DFT (r2SCAN) gives Zn<sub>4</sub>Ba<sub>3</sub> in Cmcm a G-modulus of 7.0 GPa, a Young's modulus of elasticity of 18.9 GPa, a Poisson's ratio σ of 0.35, a ρ<sub>calc</sub> of 5.17 g/cm³, a bulk modulus B of 19.2 GPa and a universal anisotropy of 4.4.

r2SCAN+rVV10 gives TlKSiSeS<sub>2</sub> in C2/m a hole effective mass along b of 0.29 m_e, a hole effective mass at 5 degrees from the direction perpendicular to the bc plane of 6.5 m_e and an effective mass of holes at 5° to the c-axis of 12 m_e.